Simulation summary

Q: What does r2SCAN meta-GGA give for a Ga atom (bonded to 4 O; 3.77 Å from the defect) at an O vacancy (charge +2; the missing O was bonded to 3 Ga; nearest metals Ga at 1.7 Å, Ga at 2.0 Å, Ga at 2.0 Å, Ga at 3.0 Å and Ga at 3.5 Å) in amorphous-phase Ga₂O₃ (remark: not checked against measurements; a learned potential made the glass; includes a lasting rearrangement of the glass; without the cell's charged background, about 0.2 eV higher per unit of positive charge; with the core hole its sign may differ)?
A: The initial-state Ga 1s binding-energy shift (relative to its element's mean in the defect-free film) is 0.17 eV and the initial-state Ga 1s binding-energy shift (relative to the same atom without the defect) is 0.05 eV.

Q: What does r2SCAN meta-GGA give for a Ga atom (bonded to 4 O; 3.93 Å from the defect) at an O vacancy holding one H (charge -1; as H on metal; the missing O was bonded to 2 In and 1 Zn; nearest metals Zn at 1.7 Å, In at 1.7 Å, In at 2.3 Å, Zn at 3.2 Å and In at 3.3 Å) in low-density a-InGaZnO₄ model with ρ = 5.53 g·cm⁻³ (remark: not checked against measurements; a learned potential made the glass; metals trap two of the electrons, and in HSE06 such forms are almost never as stable as charge +1; without the cell's charged background, about 0.2 eV higher per unit of positive charge; with the core hole its sign may differ)?
A: The initial-state Ga 1s binding-energy shift (relative to its element's mean in the defect-free film) is 0.16 eV and the initial-state Ga 1s binding-energy shift (relative to the same atom without the defect) is -0.18 eV.

Q: What does r2SCAN meta-GGA give for a Ga atom (bonded to 5 O; 2.92 Å from the defect) at interstitial H (charge -1; as H on metal; nearest metals Zn at 1.7 Å, Ga at 1.9 Å, Zn at 2.6 Å, Ga at 2.9 Å and In at 3.0 Å) in amorphous In-Ga-Zn oxide (In:Ga:Zn = 1:2:1) (remark: not checked against measurements; a learned potential made the glass; usually not the lowest form at this charge; includes a lasting rearrangement of the glass; without the cell's charged background, about 0.2 eV higher per unit of positive charge; with the core hole its sign may differ)?
A: The initial-state Ga 1s binding-energy shift (relative to its element's mean in the defect-free film) is -0.26 eV and the initial-state Ga 1s binding-energy shift (relative to the same atom without the defect) is -0.22 eV.

Q: What does r2SCAN meta-GGA give for a Ga atom (with a share of the trapped electrons; neighbours O at 1.88, 1.92 and 1.94 Å; nearest metal In at 2.62 Å; 2.08 Å from the defect) at an O vacancy holding one H (charge -1; as H on metal; the missing O was bonded to 2 In, 1 Ga and 1 Zn; nearest metals Ga at 2.1 Å, In at 2.1 Å, Zn at 2.4 Å, In at 2.5 Å and In at 3.6 Å) in amorphous In-Ga-Zn oxide (In:Ga:Zn = 3:2:1) (remark: not checked against measurements; a learned potential made the glass; metals trap two of the electrons, and in HSE06 such forms are almost never as stable as charge +1; includes a lasting rearrangement of the glass; without the cell's charged background, about 0.2 eV higher per unit of positive charge; with the core hole its sign may differ)?
A: The initial-state Ga 1s binding-energy shift (relative to its element's mean in the defect-free film) is 0.55 eV and the initial-state Ga 1s binding-energy shift (relative to the same atom without the defect) is 0.63 eV.

Q: What does r2SCAN meta-GGA give for a Ga atom (bonded to 4 O and 1 H; to 5 O without the defect; 1.87 Å from the defect) at an O vacancy holding one H (charge +1; as H on metal; the missing O was bonded to 1 In, 2 Ga and 1 Zn; nearest metals Ga at 2.0 Å, Ga at 2.2 Å, Zn at 2.2 Å, In at 2.6 Å and Ga at 2.9 Å) in amorphous mixed oxide of indium, gallium and zinc in the atomic proportions 2:3:1 (remark: not checked against measurements; a learned potential made the glass; includes a lasting rearrangement of the glass; without the cell's charged background, about 0.2 eV higher per unit of positive charge; with the core hole its sign may differ)?
A: The initial-state Ga 1s binding-energy shift (relative to its element's mean in the defect-free film) is 0.30 eV and the initial-state Ga 1s binding-energy shift (relative to the same atom without the defect) is 0.49 eV.

Task: estimate the r2SCAN meta-GGA result for a Ga atom (neighbours O at 1.82, 1.89, 1.92, 2.03 and 2.05 Å; nearest metal Zn at 2.86 Å) in amorphous mixed oxide of indium, gallium and zinc in the atomic proportions 1:3:6 (melt-quench model no. 4, without defects) (remark: not checked against measurements; a learned potential made the glass).
Answer: initial-state Ga 1s binding-energy shift (relative to its element's mean in the defect-free film) -0.26 eV

Task: estimate the r2SCAN meta-GGA result for a Ga atom (bonded to 5 O; 3.44 Å from the defect) at an O vacancy (charge 0; the missing O was bonded to 4 Ga; nearest metals Ga at 1.3 Å, Ga at 1.6 Å, Ga at 2.3 Å, Ga at 2.3 Å and Ga at 3.4 Å) in amorphous indium gallium oxide with an atomic In:Ga ratio of 1:5 (remark: not checked against measurements; a learned potential made the glass; with the core hole its sign may differ).
Answer: initial-state Ga 1s binding-energy shift (relative to its element's mean in the defect-free film) 0.12 eV and initial-state Ga 1s binding-energy shift (relative to the same atom without the defect) 0.07 eV

Task: estimate the r2SCAN meta-GGA result for a Ga atom (bonded to 5 O; 2.66 Å from the defect) at an O vacancy holding one H (charge +1; as H on metal; the missing O was bonded to 2 In and 2 Ga; nearest metals In at 2.2 Å, Ga at 2.4 Å, Ga at 2.4 Å, In at 2.8 Å and Ga at 3.4 Å) in amorphous In-Ga oxide (In:Ga = 1:1) (remark: not checked against measurements; a learned potential made the glass; without the cell's charged background, about 0.2 eV higher per unit of positive charge; with the core hole its sign may differ).
Answer: initial-state Ga 1s binding-energy shift (relative to its element's mean in the defect-free film) -0.17 eV and initial-state Ga 1s binding-energy shift (relative to the same atom without the defect) -0.05 eV

Q: What does r2SCAN meta-GGA give for a Ga atom (bonded to 4 O; 3.25 Å from the defect) at an O vacancy (charge 0; the missing O was bonded to 2 In and 2 Zn; nearest metals Zn at 1.7 Å, In at 2.0 Å, Zn at 2.3 Å, In at 2.5 Å and In at 3.2 Å) in amorphous mixed oxide of indium, gallium and zinc in the atomic proportions 3:1:2 (remark: not checked against measurements; a learned potential made the glass; it may ionize in a larger cell; with the core hole its sign may differ)?
A: The initial-state Ga 1s binding-energy shift (relative to its element's mean in the defect-free film) is 0.12 eV and the initial-state Ga 1s binding-energy shift (relative to the same atom without the defect) is 0.15 eV.

Task: estimate the r2SCAN meta-GGA result for a Ga atom (bonded to 4 O; 2.37 Å from the defect) at interstitial H (charge -1; as a hydroxyl; nearest metals Ga at 2.4 Å, Zn at 2.4 Å, Ga at 2.7 Å, Ga at 2.9 Å and Ga at 2.9 Å) in amorphous gallium zinc oxide with an atomic Ga:Zn ratio of 2:1 (remark: not checked against measurements; a learned potential made the glass; metals trap two of the electrons, and in HSE06 such forms are almost never as stable as charge +1; includes a lasting rearrangement of the glass; without the cell's charged background, about 0.2 eV higher per unit of positive charge; with the core hole its sign may differ).
Answer: initial-state Ga 1s binding-energy shift (relative to its element's mean in the defect-free film) 0.65 eV and initial-state Ga 1s binding-energy shift (relative to the same atom without the defect) 0.74 eV

Task: estimate the r2SCAN meta-GGA result for a Ga atom (bonded to 5 O; 3.59 Å from the defect) at interstitial H (charge +1; as a hydroxyl; nearest metals Ga at 2.5 Å, Zn at 2.6 Å, Ga at 2.8 Å, Ga at 3.4 Å and Zn at 3.5 Å) in amorphous gallium zinc oxide with an atomic Ga:Zn ratio of 5:1 (remark: not checked against measurements; a learned potential made the glass; includes a lasting rearrangement of the glass; without the cell's charged background, about 0.2 eV higher per unit of positive charge; with the core hole its sign may differ).
Answer: initial-state Ga 1s binding-energy shift (relative to its element's mean in the defect-free film) -0.20 eV and initial-state Ga 1s binding-energy shift (relative to the same atom without the defect) 0.02 eV

Q: What does r2SCAN meta-GGA give for a Ga atom (bonded to 4 O; 2.74 Å from the defect) at an O vacancy (charge 0; the missing O was bonded to 2 In and 1 Ga; nearest metals Ga at 1.6 Å, In at 1.7 Å, In at 2.2 Å, Zn at 2.7 Å and Ga at 2.7 Å) in amorphous mixed oxide of indium, gallium and zinc in the atomic proportions 1:3:2 (remark: not checked against measurements; a learned potential made the glass; with the core hole its sign may differ)?
A: The initial-state Ga 1s binding-energy shift (relative to its element's mean in the defect-free film) is -0.18 eV and the initial-state Ga 1s binding-energy shift (relative to the same atom without the defect) is -0.07 eV.

Task: estimate the r2SCAN meta-GGA result for a Ga atom (bonded to 5 O; 2.21 Å from the defect) at interstitial H (charge -1; as H on metal; nearest metals Ga at 1.5 Å, Ga at 2.2 Å, Ga at 2.8 Å, Ga at 3.1 Å and Ga at 3.7 Å) in amorphous indium gallium oxide with an atomic In:Ga ratio of 1:2 (remark: not checked against measurements; a learned potential made the glass; usually not the lowest form at this charge; includes a lasting rearrangement of the glass; without the cell's charged background, about 0.2 eV higher per unit of positive charge; with the core hole its sign may differ).
Answer: initial-state Ga 1s binding-energy shift (relative to its element's mean in the defect-free film) -0.21 eV and initial-state Ga 1s binding-energy shift (relative to the same atom without the defect) -0.21 eV

Q: What does r2SCAN meta-GGA give for a Ga atom (bonded to 4 O; to 5 O without the defect; 2.23 Å from the defect) at an O vacancy holding two H (charge +2; as one H on metal and a hydroxyl; the missing O was bonded to 2 In and 2 Ga; nearest metals Ga at 2.0 Å, In at 2.2 Å, Ga at 2.2 Å, In at 2.7 Å and Ga at 3.4 Å) in amorphous indium gallium oxide with an atomic In:Ga ratio of 3:1 (remark: not checked against measurements; a learned potential made the glass; without the cell's charged background, about 0.2 eV higher per unit of positive charge; with the core hole its sign may differ)?
A: The initial-state Ga 1s binding-energy shift (relative to its element's mean in the defect-free film) is 0.34 eV and the initial-state Ga 1s binding-energy shift (relative to the same atom without the defect) is 0.43 eV.

Q: What does r2SCAN meta-GGA give for a Ga atom (bonded to 4 O; 2.84 Å from the defect) at interstitial H (charge +1; as a hydroxyl; nearest metals Ga at 2.4 Å, Zn at 2.6 Å, In at 2.7 Å, Ga at 2.8 Å and In at 2.9 Å) in amorphous mixed oxide of indium, gallium and zinc in the atomic proportions 2:2:1 (remark: not checked against measurements; a learned potential made the glass; without the cell's charged background, about 0.2 eV higher per unit of positive charge; with the core hole its sign may differ)?
A: The initial-state Ga 1s binding-energy shift (relative to its element's mean in the defect-free film) is 0.46 eV and the initial-state Ga 1s binding-energy shift (relative to the same atom without the defect) is 0.01 eV.